Computed values

At the ωB97M-V//ωB97X-D3(BJ) level, gaseous Zr(OEt)3 (name: triethoxozirconium) shows a change in the cation's energy on relaxing from the neutral's geometry of -0.28 eV and a change in the anion's energy on relaxing from the neutral's geometry of -0.03 eV.

According to DFT-r2SCAN, an O atom (bonded to 4 In; 3.52 Å from the defect) at an O vacancy holding one H (charge +1; as H on metal; the missing O was bonded to 3 In and 1 Ga; nearest metals In at 2.0 Å, Ga at 2.0 Å, In at 2.7 Å, In at 3.3 Å and Ga at 3.6 Å) in amorphous phase of In-Ga-Zn-O with 2:1:1 cation stoichiometry (remark: such values missed their lab check; a learned potential made the glass) has a quadrupole coupling C_Q of ¹⁷O of -1.49 MHz and a field-gradient asymmetry η of 0.84.

According to RPBE ΔSCF on r2SCAN+rVV10 geometries, a C atom (in C4O4W; bonded to O and W, and to Ru of the surface) of reacted W(CO)6 (split into C4O4W (on Al and Ru) and 2 × CO (on Ru)) on bare (110) face of RuAl (surface concentration Γ = 1.00 nm⁻²) (remark: its lab check passed, but had no case like this; other products may be lower) has a core-level C 1s binding energy (from the Fermi level, calibrated to one measured line) of 285.07 eV.

According to DFT-HSE06, a Mg interstitial in ScAl7N8 (Cm, #8) (chemically ordered alloy) (remark: a lower state may be missing; the carriers may be the host's own; this method missed its lab check on levels) has a zero phonon line (hole capture at charge +1) of 4.64 eV, a relaxation energy (hole capture at charge +1) of 1.15 eV, a mean phonon energy (hole capture at charge +1) of 72 meV, a lower bound on the Huang Rhys factor (hole capture at charge +1) of 15.8, a classical barrier to nonradiative capture (hole capture at charge +1) of 2.66 eV and an emission peak if radiative (hole capture at charge +1) of 3.49 eV.